Task: estimate the HSE06@PBE result for a two-dimensional crystal of SnCl2 (tin(II) chloride).
Answer: computed band gap 3.24 eV

Q: What does HSE06 give for NaLaHfTiO6 (F-43m, #216)?
A: The computed band gap is 3.95 eV.

Task: estimate the PBE result for Sn3GeO8 (P2, #3) (+2% uniaxial strain parallel to [010]).
Answer: computed band gap 0.46 eV

Q: What does r2SCAN+rVV10 give for indium gallium oxide (InGaO3) (Pnma, #62)?
A: The computed band gap is 2.49 eV.
When InGaO3 (β-Ga2O3 type, C2/m) is measured, the band gap is 3.3 eV (approximate).